r2SCAN, quasi-harmonic to first order run on TaMoN (P4/nmm) finished: mean linear thermal expansion at 300 K by r2SCAN = 5.2 10⁻⁶/K, mean linear thermal expansion from 300 to 1000 K by r2SCAN = 6.06 10⁻⁶/K, mean Grüneisen parameter at 300 K by r2SCAN = 1.80, thermal pressure coefficient at 300 K by r2SCAN = 4.96 MPa/K
r2SCAN, quasi-harmonic to first order run on FeSiB (C2/m) finished: mean linear thermal expansion at 300 K by r2SCAN = 6.5 10⁻⁶/K, mean linear thermal expansion from 300 to 1000 K by r2SCAN = 8.1 10⁻⁶/K, mean Grüneisen parameter at 300 K by r2SCAN = 1.33, thermal pressure coefficient at 300 K by r2SCAN = 3.98 MPa/K
r2SCAN, quasi-harmonic to first order run on tetragonal cadmium diphosphide finished: mean linear thermal expansion at 300 K by r2SCAN = 6.8 10⁻⁶/K, mean linear thermal expansion from 300 to 1000 K by r2SCAN = 7.6 10⁻⁶/K, mean Grüneisen parameter at 300 K by r2SCAN = 0.80, thermal pressure coefficient at 300 K by r2SCAN = 1.23 MPa/K, thermal expansion along a at 300 K by r2SCAN = 7.3 10⁻⁶/K, thermal expansion along b at 300 K by r2SCAN = 7.3 10⁻⁶/K
r2SCAN, quasi-harmonic to first order run on V3Te4 (C2/m) finished: mean linear thermal expansion at 300 K by r2SCAN = 16.4 10⁻⁶/K, mean linear thermal expansion from 300 to 1000 K by r2SCAN = 17.1 10⁻⁶/K, mean Grüneisen parameter at 300 K by r2SCAN = 1.68, thermal pressure coefficient at 300 K by r2SCAN = 2.76 MPa/K
r2SCAN, quasi-harmonic to first order run on MgTaN2 (I41/amd) finished: mean linear thermal expansion at 300 K by r2SCAN = 8.5 10⁻⁶/K, mean linear thermal expansion from 300 to 1000 K by r2SCAN = 10.03 10⁻⁶/K, mean Grüneisen parameter at 300 K by r2SCAN = 2.12, thermal pressure coefficient at 300 K by r2SCAN = 6.38 MPa/K
r2SCAN, quasi-harmonic to first order run on Cu2HgSnTe4 (I-42m) finished: mean linear thermal expansion at 300 K by r2SCAN = 10.6 10⁻⁶/K, mean linear thermal expansion from 300 to 1000 K by r2SCAN = 11.1 10⁻⁶/K, mean Grüneisen parameter at 300 K by r2SCAN = 1.15, thermal pressure coefficient at 300 K by r2SCAN = 1.53 MPa/K
r2SCAN, quasi-harmonic to first order run on ScTi3N4 (R-3m) finished: mean linear thermal expansion at 300 K by r2SCAN = 7.3 10⁻⁶/K, mean linear thermal expansion from 300 to 1000 K by r2SCAN = 8.93 10⁻⁶/K, mean Grüneisen parameter at 300 K by r2SCAN = 1.87, thermal pressure coefficient at 300 K by r2SCAN = 5.84 MPa/K
r2SCAN, quasi-harmonic to first order run on BeTe (beryllium telluride) (F-43m) finished: mean linear thermal expansion at 300 K by r2SCAN = 8.4 10⁻⁶/K, mean linear thermal expansion from 300 to 1000 K by r2SCAN = 10.0 10⁻⁶/K, mean Grüneisen parameter at 300 K by r2SCAN = 0.958, thermal pressure coefficient at 300 K by r2SCAN = 1.45 MPa/K; vs lab value: linear thermal expansion coefficient 7.66 10⁻⁶/K (zinc blende, 300 K)
r2SCAN, quasi-harmonic to first order run on Fe2MoAl (Fm-3m) finished: mean linear thermal expansion at 300 K by r2SCAN = 10.45 10⁻⁶/K, mean linear thermal expansion from 300 to 1000 K by r2SCAN = 11.5 10⁻⁶/K, mean Grüneisen parameter at 300 K by r2SCAN = 1.62, thermal pressure coefficient at 300 K by r2SCAN = 4.73 MPa/K
r2SCAN, quasi-harmonic to first order run on Fe9Co7 (Pm-3m) finished: mean linear thermal expansion at 300 K by r2SCAN = 8.42 10⁻⁶/K, mean linear thermal expansion from 300 to 1000 K by r2SCAN = 9.0 10⁻⁶/K, mean Grüneisen parameter at 300 K by r2SCAN = 1.55, thermal pressure coefficient at 300 K by r2SCAN = 5.05 MPa/K
r2SCAN, quasi-harmonic to first order run on CaNi2Al (Pmma) finished: mean linear thermal expansion at 300 K by r2SCAN = 13.66 10⁻⁶/K, mean linear thermal expansion from 300 to 1000 K by r2SCAN = 14.5 10⁻⁶/K, mean Grüneisen parameter at 300 K by r2SCAN = 1.17, thermal pressure coefficient at 300 K by r2SCAN = 2.70 MPa/K
r2SCAN, quasi-harmonic to first order run on Pd5Al6 (Immm) finished: mean linear thermal expansion at 300 K by r2SCAN = 12.3 10⁻⁶/K, mean linear thermal expansion from 300 to 1000 K by r2SCAN = 13.1 10⁻⁶/K, mean Grüneisen parameter at 300 K by r2SCAN = 2.13, thermal pressure coefficient at 300 K by r2SCAN = 5.46 MPa/K
r2SCAN+rVV10, quasi-harmonic to first order run on Nb3Te2 (I4/mmm) finished: mean linear thermal expansion at 300 K by r2SCAN = 9.59 10⁻⁶/K, mean linear thermal expansion from 300 to 1000 K by r2SCAN = 9.9 10⁻⁶/K, mean Grüneisen parameter at 300 K by r2SCAN = 0.80, thermal pressure coefficient at 300 K by r2SCAN = 1.42 MPa/K, thermal expansion along a at 300 K by r2SCAN = 10.4 10⁻⁶/K, thermal expansion along b at 300 K by r2SCAN = 10.4 10⁻⁶/K
r2SCAN, quasi-harmonic to first order run on MgVO3 (Cmcm) finished: mean linear thermal expansion at 300 K by r2SCAN = 1.4 10⁻⁶/K, mean linear thermal expansion from 300 to 1000 K by r2SCAN = 3.1 10⁻⁶/K, mean Grüneisen parameter at 300 K by r2SCAN = 0.23, thermal pressure coefficient at 300 K by r2SCAN = 0.49 MPa/K
r2SCAN, quasi-harmonic to first order run on Mn3Fe2Si3 (P63/mcm) finished: mean linear thermal expansion at 300 K by r2SCAN = 10.7 10⁻⁶/K, mean linear thermal expansion from 300 to 1000 K by r2SCAN = 11.8 10⁻⁶/K, mean Grüneisen parameter at 300 K by r2SCAN = 1.60, thermal pressure coefficient at 300 K by r2SCAN = 4.78 MPa/K
r2SCAN, quasi-harmonic to first order run on La2W3O12 (C2/c) finished: mean linear thermal expansion at 300 K by r2SCAN = 6.4 10⁻⁶/K, mean linear thermal expansion from 300 to 1000 K by r2SCAN = 7.2 10⁻⁶/K, mean Grüneisen parameter at 300 K by r2SCAN = 0.58, thermal pressure coefficient at 300 K by r2SCAN = 1.18 MPa/K, thermal expansion along a at 300 K by r2SCAN = 1.5 10⁻⁶/K, thermal expansion along b at 300 K by r2SCAN = 9.4 10⁻⁶/K